Simulation summary

* HfVO4 (Cmmm), 1 + 1 superlattice: DFT (r2SCAN) average distance from Hf to its 6 nearest neighbors 2.064 Å